Simulation summary

Task: estimate the r2SCAN+rVV10 result for a film of Al₂O₃(011̄2) [R3̄c] on CuInS₂(101) [I4̄2d].
Answer: work of separation (WoS) 0.668 J m⁻², closest atomic contact across the interface 2.15 Å and interfacial dipole shift -1.02 eV

Task: estimate the r2SCAN+rVV10 result for P63/mmc Ti3Al(20-21) on Fm-3m NaBr(110), fit 3.
Answer: closest atomic contact across the interface 2.73 Å and interfacial dipole shift 1.87 eV